Calculated properties

With r2SCAN, we obtain for the (001) face of BeSi$_{3}$As$_{2}$ (I$\bar{4}$m2, #119) an ionisation energy of 4.92 eV.
With RPBE against the same mixture relaxed again, we obtain for Si$_{13}$C$_{14}$P (R3, #146) (compare: mixture) an energy above the competing-phase mixture (RPBE) of 44 meV atom⁻¹.
With a thermal average over PBEsol's bands (fitted to HSE06's, with spin-orbit coupling), we obtain for NbCoSn (F$\bar{4}$3m, #216) (carriers: holes) a hole conductivity effective mass (HSE06 bands) of 0.934 m_e.
With HSE06+D3, we obtain for Bi$_{4}$SiTe$_{7}$ (P$\bar{3}$m1, #164) a frequency of the highest optical mode at Γ calculated with the HSE06 hybrid functional, neglecting LO–TO splitting of 241 cm-1, a relative contribution of the most intense peak to the total infrared intensity at the HSE06 level of 58 %, an IR intensity of the strongest mode (HSE06) of 8803 km/mol per formula unit, a volume-normalized sum of all IR mode intensities calculated with HSE06 of 41.56 km/mol per Å³ and a HSE06 frequency of the most intense IR mode of 48 cm-1.
Calculations on BeSiP$_{2}$ (Pna2$_{1}$, #33) with r2SCAN yield an ε$_{∞}$ of 8.71, a lowest optical phonon frequency ω$_{opt}$(Γ) of 138 cm-1, a max. Gamma-point phonon frequency (incl. LO/TO splitting) of 609 cm-1 and an average polar-mode frequency ⟨ω⟩ of 452 cm-1.
With HSE06, we obtain for TlBaLaSc$_{2}$Se$_{2}$S$_{4}$ (Cc, #9) (temperature: 300) a lattice thermal conductivity along the c axis at 300 K (BTE, HSE06) of 0.61 W m⁻¹ K⁻¹.
Calculations on Nb$_{3}$SiO$_{6}$F$_{6}$ (Im$\bar{3}$m, #229) with r2SCAN yield a calculated bandgap of 0.00 eV.
With r²SCAN with the gap of HSE06, with independent particles, we obtain for Ba$_{2}$ReH$_{7}$ (Fmm2, #42) a film k at 193 nm of 0.68 and a film refractive index at 193 nm of 2.61.